SiMoN2 (No. 156) by LAK => DOS near EF (about ±0.2 eV) 0.107 states/eV per atom
PbIn2O4 (Ama2), +0.75% shear strain between [001] and [010] by r2SCAN meta-GGA => average nearest-neighbor distance ⟨dNN⟩ 2.080 angstrom, d_min(In–first shell) 2.042 angstrom, maximum first-shell bond length around indium 2.090 angstrom
ordered Na0.75Li0.25Br (No. 215) by MACE-MPA-0 (machine-learned potential) => cell volume per atom 33.6 Å³ per atom
Pt4ZrBa (No. 216) by rSCAN (remark: doubtful) => DOS near EF (about ±0.2 eV) 0.389 states/eV per atom